Simulation summary

Compound; Case; Theory; Remark; E_t − E_v (+4/+3), a-Hf0.5Zr0.5O2 [eV]
O vacancy with 2 added H atoms near the amorphous Hf0.5Zr0.5O2/amorphous SiO2 interface; in the amorphous Hf0.5Zr0.5O2, 1.2 Å away from interface 1; HSE06 hybrid DFT; "one site in one model; a metastable level; the passivant doesn't stay bonded at the defect; a nearby site is lower; a lower state of another sort isn't counted; its depth differs with its charge; this method missed its lab check"; 4.24